DFT results

the reaction Rh(acac)(cod)* → Rh(cyclo[CCH2CH2CHCHCH2CH2CH])(acac)* + H* on Rh(211) (acac: acetylacetonate, cod: 1,5-cyclooctadiene) was studied in rev-vdW-DF2 (remark: this method puts whole depositions too far uphill), where its reaction energy with each species adsorbed separately equals -1.00 eV. the conversion of adsorbed CCHO and adsorbed oxygen into adsorbed CCO and adsorbed OH on Mo(321) was studied in optB88-vdW//rev-vdW-DF2 (remark: not checked against measurements), where its reaction energy with each species adsorbed separately equals 0.73 eV. Within r2SCAN+rVV10//rev-vdW-DF2, the CH2CCHC(CH2)OH* → CH2CCHC(CH2)O* + H* step on the Si-terminated PtSi(011) slab (axes b < a < c) (remark: not checked against measurements) is found to have a reaction energy with each species adsorbed separately of -0.88 eV. the reaction MoH* + H* → Mo* + H2* on Si-terminated Mo3Si(110) was studied in r2SCAN+rVV10//rev-vdW-DF2 (remark: this method puts whole depositions too far uphill), where its reaction energy with each species adsorbed separately equals 0.17 eV. Within rev-vdW-DF2//r2SCAN+rVV10, the etch step *AlF3 + HF(g) → *AlF3-F + H (on 1 O) (HF splitting its H-F bond) on fluorinated α-Al2O3(0001), with 15.3 bridging F per nm² (1.37 nm² cell) (remark: not checked against measurements; a surface atom is also pulled from its site; the reacting atom has left the lattice) is found to have a reaction energy ΔE_r (product relative to isolated reactants) of 0.26 eV. Within r2SCAN+rVV10//rev-vdW-DF2, the reaction WO2Cl2* + SiH3* → WO2Cl* + SiH3Cl* on W(110) (remark: this method puts whole depositions too far uphill; a pose with a barely broken bond is lower) is found to have a reaction energy with each species adsorbed separately of 0.08 eV. The reaction N-H* + MoCl5 → N-MoCl4* + HCl at a full inhibitor layer of pinacolborane (bound by HBpin + H* → BC6H12O2* + H2; 1.7 per nm²) on a-Si3N4 surface bearing 4.3 NH2 groups and 4.3 NH groups per nm² (in-plane cell area 1.16 nm²) was studied in optB88-vdW//r2SCAN+rVV10 (remark: not checked against measurements; its edge-sharing tetrahedra may be unusually reactive; one patch of a glass that a learned potential made; other bonds change too; the slab has a lower form), where its reaction energy from the separated reactants to the adsorbed products equals -1.12 eV and its energy of the separated products relative to the separated reactants equals -0.53 eV. SiCl2CH3* → CH3* + SiCl2* on TiSi2(021) (C49, Si-term., a < c < b) was studied in RPBE//rev-vdW-DF2 (remark: not checked against measurements), where its reaction energy with each species adsorbed separately equals -0.14 eV. The reaction 2 Bi (top layer) → Bi2(g) + a dimer vacancy (desorption of a group V dimer) at the two atoms of one dimer (bare Bi and bare Bi) on clean Ge(001) 2×1 (in-plane supercell area 2.56 nm²) was studied in r2SCAN+rVV10 (remark: not checked against measurements), where its net reaction energy to the desorbed, separated products equals 5.35 eV. The reaction Ru(chd)(CO)3 → Ru(chd)(CO)2* + CO (Ru(chd)(CO)3 = tricarbonyl(1,3-cyclohexadiene)ruthenium) at a full inhibitor layer of trimethoxy(propyl)silane (bound by Si(nPr)(OMe)3 + H* → SiC5H13O2* + CH4O; 2.8 per nm²), less one molecule per cell, on a-SiO2 with an OH site density of 4.1 sites/nm² (in-plane cell area 1.45 nm²) was studied in ωB97M-V//r2SCAN+rVV10 (remark: not checked against measurements; one patch of a glass that a learned potential made; the slab has a lower form), where its reaction energy from the separated reactants to the adsorbed products equals 0.47 eV. The reaction O-H* + HfCp(NMe2)3 → O-Hf(C5H5)(NMe2)2* + HNMe2 (HfCp(NMe2)3 = (cyclopentadienyl)tris(dimethylamido)hafnium) at a full inhibitor layer of benzenethiol (bound by PhSH + OH* → C6H5S* + H2O; 4.2 per nm²) on a-HfO2 with an OH site density of 6.7 sites/nm² (in-plane cell area 1.19 nm²) was studied in rev-vdW-DF2//r2SCAN+rVV10 (remark: not checked against measurements; a surface atom is drawn up, over an unknown barrier; one patch of a glass that a learned potential made; the separated products may be too high), where its energy of the separated products relative to the separated reactants equals 0.72 eV. *Ta(CH3O)2(NH) → *Ta(CH3OH)(CH3O)N on ε-TaN(10-11) (N-terminated) was studied in optB88-vdW//rev-vdW-DF2 (remark: this method puts whole depositions too far uphill), where its reaction energy with each species adsorbed separately equals 1.35 eV.